First-principles data

## Si, substitutional Au paired with vanadium at an interstitial site, charge -1, spin 3/2, about C3v symmetry, nucleus: Au with 4 Si at 2.31 to 2.46 Å and 1 V at 2.61 Å, part of the defect, 2.61 Å from the atom with the most spin
hybrid DFT (HSE06) results
remark: transition-metal guests' couplings missed their lab check; sensitive to the k-mesh
¹⁹⁷Au principal hyperfine coupling constant of smallest magnitude: 13.2 MHz
intermediate-magnitude principal value of the ¹⁹⁷Au hyperfine tensor: 13.2 MHz
principal component of the ¹⁹⁷Au HFC tensor with the largest absolute value: 17.4 MHz
¹⁹⁷Au isotropic hyperfine coupling from core spin polarization: -2.17 MHz